r2SCAN meta-GGA gives Mg2Pd9As (P4/mmm) an unscreened plasma frequency of 4.05 eV, a root-mean-square Fermi velocity of 3.49 ×10⁵ m/s, an electrical resistivity times electron MFP of 12.7 ×10⁻¹⁶ Ω m², a lowest free-carrier plasma energy of 4.04 eV, a largest principal plasma frequency of 4.06 eV and a ρ0λ along the best axis of 11.8 ×10⁻¹⁶ Ω m². r2SCAN meta-GGA predicts that orthorhombic MoCoP2 (Pnma) has an unscreened plasma frequency of 2.80 eV, a root-mean-square Fermi velocity of 3.90 ×10⁵ m/s, an electrical resistivity times electron MFP of 26.9 ×10⁻¹⁶ Ω m², a lowest free-carrier plasma energy of 2.30 eV, a largest principal plasma frequency of 3.47 eV and a ρ0λ along the best axis of 18.8 ×10⁻¹⁶ Ω m².